Computed values

The (110) surface of CaMg2Ir (Cmcm) (11.7 Å film) was studied in DFT-PBEsol, where its surface formation energy equals 1.1 J m⁻².

Within DFT (LDA), a (110) slab of CsUAuTe3 (Cmcm, #63) (4.2 Å film) (remark: doubtful: it includes the strain energy of another functional's geometry) is found to have a surface formation energy of 0.6 J m⁻².

A (010) slab of VMo2 (Cmcm, #63) (6.5 Å film) was studied in DFT-PBEsol, where its surface formation energy equals 3.3 J m⁻².

A (10-10) slab of Ir5Co (P-62m, #189) (8.1 Å film) was studied in MACE-MPA-0 (machine-learned potential) (remark: not the ground state), where its surface formation energy equals 2.8 J m⁻².

A (111) slab of CaTl3 (Pm-3m, #221) (16.5 Å film) was studied in DFT-HSE06 (remark: doubtful: it includes the strain energy of another functional's geometry), where its surface formation energy equals 0.4 J m⁻².

A (100) slab of CaPtPdGa2 (P4/nmm, #129) (6.1 Å film) was studied in HISS (remark: doubtful: it includes the strain energy of another functional's geometry), where its surface formation energy equals 1.1 J m⁻².

The (110) surface of ZrInSn2 (P4/mmm) (10.9 Å film) was studied in DFT-r2SCAN, where its surface formation energy equals 0.6 J m⁻².

Within DFT-PBEsol, a (110) slab of ZrCu2In (Fm-3m, #225) (9.0 Å film) is found to have a surface formation energy of 1.7 J m⁻².

The (010) surface of Cd5S2Se2Te (Cm) (8.6 Å film) was studied in DFT-HSE06, where its surface formation energy equals 0.3 J m⁻².

A (010) slab of Sc6Se5S (C2/m, #12) (11.4 Å film) was studied in DFT-r2SCAN, where its surface formation energy equals 0.8 J m⁻².

Within BEEF-vdW, a (010) slab of ordered AgTe1.5S0.5 (Cc, #9) (6.0 Å film) (remark: doubtful: it includes the strain energy of another functional's geometry) is found to have a surface formation energy of 0.3 J m⁻².

Within MACE-MPA-0 (machine-learned potential), a (110) slab of GaAl2As3 (Cmc21, #36) (12.0 Å film) is found to have a surface formation energy of 0.5 J m⁻².

Within DFT-r2SCAN, the (110) surface of MnO2 (I4/m) (20.6 Å film) (remark: not the ground state) is found to have a surface formation energy of 0.9 J m⁻².

A (101) slab of SrCoZnP (P4/nmm, #129) (3.5 Å film) was studied in DFT-HSE06 (remark: doubtful: it includes the strain energy of another functional's geometry), where its surface formation energy equals 0.9 J m⁻².

The (101) surface of Fe2Ge (I4/mmm) (11.3 Å film) was studied in DFT-HSE06 (remark: doubtful: it includes the strain energy of another functional's geometry), where its surface formation energy equals 1.3 J m⁻².

The (11-20) surface of LaRhGe (P63/mmc) (4.2 Å film) was studied in r²SCAN+SOC (remark: doubtful: it includes the strain energy of another functional's geometry), where its surface formation energy equals 1.2 J m⁻².